Computed values

[r²SCAN] an O vacancy with added N near the interface of amorphous Al2O3 on bixbyite In2O3(001), 5.2 Å into the amorphous Al2O3 from interface 1 (remark: one site in one model; shallow levels aren't counted; the passivant doesn't stay bonded at the defect; the defect moves or rebonds away from this site; includes a wider rearrangement of the stack; a more oxidized form may be more stable; its depth differs with its charge): energetically favored charge state for a Fermi energy at the top of the bixbyite In₂O₃ valence band = 5 e